DFT results

1. ordered InSe₀.₅S₀.₅, two-dimensional (2D) nanosheet: optB88-vdW (remark: doubtful) electron affinity (EA) 4.67 eV
2. In2Al2S3Se (Pm), +1.5% biaxial strain in the (010) plane, other dimensions held: LDA orientationally averaged effective hole mass (harmonic average) 0.582 mₑ
3. AlNbO4 (Pbcn): r²SCAN+D3(BJ)-ATM average volume per atom 10.0 Å³/atom
4. orthorhombic FeCoNi₂B₂ (#42), uniaxial strain ∥ [010]: +2.4%: SevenNet-l3i5 (machine-learned potential) average volume per atom 8.9 Å³/atom